First-principles data

crystal & symmetry & case & theory & remark & conduction-band effective mass [mₑ] \\
\hline
trigonal Na$_2$As$_2$SnS$_6$ & P$\bar{3}$ & - & GGA-PBEsol & - & 0.37 \\
Be4I5Br3 & P1 & -1.5% biaxial strain in the (001) plane & DFT-LDA & - & 0.45 \\
orthorhombic InGa$_2$Al$_2$P$_5$ & Imm2 & -2.4% biaxial strain in the (010) plane & DFT-LDA & - & 0.36 \\
Li2TaSbO6 & R3 & - & vdW-DF & - & 0.69 \\
cubic LaAlO3 & Pm-3m & - & GGA-PBEsol & - & 0.52 \\
Zn2SSe & P3m1 & +2% biaxial strain in the (11-20) plane & GGA-PBEsol & - & 0.12 \\
orthorhombic CrO$_3$ & Ama2 & - & optB88-vdW & doubtful & 6.17 \\
orthorhombic VSe & Cmcm & - & GGA-PBEsol & doubtful: the gap is so narrow that the bands may be inverted & 0.28 \\
tetragonal Li$_2$ZnSnSe$_4$ & I$\bar{4}$ & +2% biaxial strain in the (001) plane, other dimensions held & GLLB-SC & - & 0.32 \\
trigonal Cd$_2$HgS$_2$Se & P3m1 & at 2 GPa & GGA-PBE & doubtful: the gap is so narrow that the bands may be inverted & 0.04 \\
monoclinic Ge$_5$SnN$_8$ & Pm & - & r²SCAN & - & 0.21 \\
Mo$_2$S$_3$Se & - & isolated sheet, +2% biaxial strain in its plane & GLLB-SC & - & 0.41 \\
tetragonal LiLaW$_2$Se$_8$ & I$\bar{4}$ & - & GGA-PBEsol & - & 0.78 \\
tetragonal GeSi$_3$O$_8$ & P$\bar{4}$m2 & at 9 GPa & GGA-PBE & - & 0.60 \\
h-BN & P6$_3$/mmc & +3% uniaxial strain along [0001], other dimensions held & DFT-LDA & - & 0.55 \\
hexagonal In$_2$GaAlO$_6$ & P$\bar{6}$m2 & at 8 GPa & GGA-PBEsol & - & 0.26 \\
low clinoenstatite MgSiO$_3$ & - & +1.12% shear strain between [010] and [001] & GGA-PBE & - & 0.42 \\
tetragonal PbSnBr$_4$ & P4/nmm & - & TASK & - & 0.40 \\
trigonal Cd$_6$Te$_5$Se & P31m & - & r²SCAN & - & 0.09 \\
Mg3CdF8 & Cmmm & +1.5% uniaxial strain along [100] & vdW-DF & - & 0.58 \\
Cd6S5Se & P3m1 & +1.6% biaxial strain in the (10-10) plane & GGA-PBEsol & - & 0.10 \\
beta-NaFeO2-type MgSiN$_2$ & - & -2% biaxial strain in the (100) plane & GGA-PBEsol & - & 0.36 \\
Ga4AlAs5 & Imm2 & -2.25% uniaxial strain along [100], other dimensions held & GGA-PBEsol & - & 0.05 \\
orthorhombic Pb$_2$AsTaO$_6$ & Pmm2 & on the lattice of Pb2SbTaO6 & rev-vdW-DF2 & - & 0.40 \\
gamma-Y2Si2O7 & P21/c & -0.75% biaxial strain in the (001) plane & GGA-PBEsol & - & 0.51 \\
tetragonal Mg$_3$ZnSe$_4$ & P4/mmm & - & optB88-vdW & - & 0.24 \\
Bi3SbTe6 & - & sheet, +1.5% biaxial strain in its plane & GGA-PBEsol & - & 0.09 \\
orthorhombic KLaTi$_2$O$_6$ & Pmm2 & on the lattice of KLaZr2O6 & GGA-PBE & - & 1.63 \\
A-type Y$_2$O$_3$ & - & - & GGA-PBEsol & - & 0.78 \\
orthorhombic ScPb$_2$SbO$_6$ & Imm2 & -0.8% biaxial strain in the (100) plane & DFT-LDA & - & 0.34 \\
hexagonal K$_6$HgTe$_4$ & P6$_3$mc & - & GGA-PBE & - & 0.28 \\
rhombohedral SnZnO$_2$ & R3m & - & r²SCAN+rVV10 & - & 0.45 \\